formula	symmetry	case	functional	remark	result	experimental value
orthorhombic ZrSi2C2Sn	Imm2	-	DFT (PBE)	doubtful: it includes the strain energy of another functional's geometry	formation energy 0.19 eV/atom	-
orthorhombic MgPbS2	Pmmn	uniaxial [100] strain of -1%	PBE+D3(BJ)	-	calculated smallest direct gap 1.462 eV	-
rhombohedral MoSeTe	R3m	-	r2SCAN+rVV10	-	elastic constant C33 43.34 GPa; elastic constant C44 14.60 GPa; Poisson's ratio (Hill average) 0.231	-
rock-salt CdS	Fm-3m	-	MACE-MPA-0+D3(BJ) (machine-learned potential)	-	shear modulus (Hill average) 34.42 GPa; Young's modulus (Hill average) 90.56 GPa; energy relative to the wurtzite structure 49.35 meV/atom; Poisson's ratio (Hill average) 0.315; longitudinal speed of sound in a polycrystal 4.619 km/s; transverse speed of sound in a polycrystal 2.399 km/s	CdS (P63mc): longitudinal speed of sound 4.5 km/s (300 K); CdS (hexagonal, P63mc): shear modulus 15 GPa (293 K, polycrystal average from single-crystal data), Young's modulus 42 GPa (293 K, polycrystal average from single-crystal data), Poisson's ratio 0.38 (293 K, polycrystal average from single-crystal data); CdS (hexagonal, point group 6mm, P63mc): transverse speed of sound 1800 m/s (single crystal, shear mode)
orthorhombic Cu3Mn	Pmmm	-	MACE-MPA-0 (machine-learned potential)	not the ground state; without LO-TO splitting	highest zone-center phonon frequency 232 cm-1	-
monoclinic ZrSnS2Se2	C2	uniaxial [010] strain of +3%	DFT (PBE)	-	longest distance from Se to its first shell of neighbours 2.568 Å; mean transverse strain -1.740 %	-
Pd	-	-	rSCAN	-	density of states within about 0.2 eV of the Fermi level 2.066 states/eV per atom; mean Fermi velocity 2.924 10⁵ m/s; shear modulus (Hill average) 42.46 GPa; Young's modulus (Hill average) 118.5 GPa; elastic constant C11 218.0 GPa; elastic constant C12 173.8 GPa	shear modulus 43.5 GPa (fcc), Young's modulus 123 GPa (polycrystal, 293 K), C11 234.1 GPa, C12 176 GPa (cubic, single crystal, 298 K, adiabatic)
NiAs	P63/mmc	on the lattice of MnAs	SCAN	-	density of states within about 0.2 eV of the Fermi level 0.569 states/eV per atom; mean Fermi velocity 5.730 10⁵ m/s; largest spin moment on one atom 0.027 μB	-